Simulation summary

At the r2SCAN meta-GGA level, a Ga atom (bonded to 5 O; 3.73 Å from the defect) at an O vacancy with one H 2.5 Å away (charge -1; as H on metal; the missing O was bonded to 2 In, 1 Ga and 1 Zn; the metals nearest to the vacant site are In at 1.8 Å, In at 1.9 Å, Ga at 2.3 Å, Zn at 2.5 Å and Zn at 3.7 Å) in a-InGaZnO (In:Ga:Zn = 1:3:2) (remark: not checked against measurements; a learned potential made the glass; metals trap two of the electrons, and in HSE06 such forms are almost never as stable as charge +1; without the cell's charged background, about 0.2 eV higher per unit of positive charge; with the core hole its sign may differ) shows a ΔE_B(Ga 1s, initial state) with respect to the pristine-film Ga average of 0.39 eV and a Ga 1s binding energy shift without final-state effects, relative to the same atom in the absence of the defect of 0.05 eV. At the r2SCAN on r2SCAN+rVV10 geometries level, an N atom (in CH6AlN2; bonded to H, N and Al; accepting 2 H bonds from N, donating an H bond to N) of the adsorbed product of the step N-AlMe2* + N2H4 → N-AlMe(NHNH2)* + CH4 (earlier: AlMe3 monomer binds at N-H and loses Me as CH4) on (10-10) surface of AlN with one NH2 group bound to each outermost aluminum atom and one hydrogen atom to each outermost nitrogen atom (coverage 1.08 × 10¹⁴ cm⁻²) (remark: the product may have lower forms) shows a Bader atomic charge q(N) in the electronic ground state of -1.17 e, a net Bader charge of the core-ionized nitrogen atom, core-hole charge included of -1.03 e and an adsorbate's uptake of Bader electrons in response to core ionisation (overstates the charge transfer) of 0.19. At the r2SCAN meta-GGA level, a near-interfacial silicon vacancy in a SiO2/Si0.75Ge0.25 heterostructure ((001) orientation, Si0.75Ge0.25 strained in plane to match silicon) (at a depth of 3.5 Å in the Si0.75Ge0.25 from interface 1) (remark: one site in one model; a nearby site is lower; a lower state of another sort isn't counted; includes a wider rearrangement of the stack; the same calculation in HSE06 missed its lab check) shows a thermodynamic charge-state transition energy (0/-1) from the valence band top of Si0.75Ge0.25 of 0.24 eV and a thermodynamic charge-state transition energy (-1/-2) from the valence band top of Si0.75Ge0.25 of 0.55 eV. According to HSE06 hybrid DFT, zinc in an interstitial position (Zn(i)) in Ge (at the measured lattice, charge +1, spin 1/2, about Td symmetry, nucleus: Ge with 4 Ge at 2.45 Å, 7.36 Å from the atom with the most spin, mean of 4 alike) (remark: probably depends on the cell's size) has a site spin magnetisation (Voronoi-cell integration) of 0.001 electrons. At the r2SCAN molecular dynamics level, the recoil ejection of Ag from the surface of clean Ag(100) (single trajectory, 3.781 eV recoil of the topmost Ag atom along the outward surface normal, 8 Ag–Ag bonds to the substrate, cell area 1.33 nm², T = 0 K) shows a F_restoring on Ag at t = 22.18 fs of 0.93 eV/Å, a F_restoring on Ag at t = 40.82 fs of 1.11 eV/Å, a F_restoring on Ag at t = 65.33 fs of 1.19 eV/Å, a F_restoring on Ag at t = 93.27 fs of 1.13 eV/Å, a F_restoring on Ag at t = 120.41 fs of 0.99 eV/Å and a F_restoring on Ag at t = 156.38 fs of 0.81 eV/Å. At the HSE06 hybrid DFT level, the carbon–arsenic complex (C(i)–As(C)) in C in Fd-3m, #227 (charge 0, spin 1/2, about Cs symmetry, nucleus: As with 5 C at 1.79 to 2.01 Å, part of the defect, 2.41 Å from the atom with the most spin) (remark: its atoms moved far from the named sites; the isotropic part lacks core polarization; in a test radical the isotropic part was over 25% off the all-electron value) shows an isotropic part of the ⁷⁵As hyperfine interaction of 3.81 MHz and an axial hyperfine interaction parameter b for ⁷⁵As (where A∥ = a + 2b) of 0.77 MHz. At the transition-state theory on rev-vdW-DF2 with r2SCAN+rVV10's prefactor level, a single Si adatom on bare GaAs(110) (remark: the same calculation in r2SCAN+rVV10 missed its lab check on barriers; the adatom is metastable, as it's lower once it enters or rearranges the surface) shows a single-path hopping rate in the second most favourable direction at 25 °C of 0.0025 s⁻¹, a single-path hopping rate in the second most favourable direction at 100 °C of 3.0 s⁻¹, a single-path hopping rate in the second most favourable direction at 250 °C of 9500 s⁻¹ and a single-path hopping rate in the second most favourable direction at 400 °C of 830000 s⁻¹. At the DD-PBE0 on HSE06 geometries level, the titanium–scandium complex (Ti(Hf)–Sc(Hf)) in monoclinic HfO2 in P2_1/c, #14 (charge 0, spin 1/2, about C1 symmetry, nucleus: Sc with 7 O at 2.12 to 2.32 Å, part of the defect, 2.19 Å from the atom with the most spin) (remark: transition-metal guests' couplings missed their lab check; a lower, rearranged state exists) shows an isotropic ⁴⁵Sc hyperfine coupling constant A_iso of -11.9 MHz and an axial ⁴⁵Sc HFC parameter b (A_∥ = A_iso + 2b) of 0.45 MHz.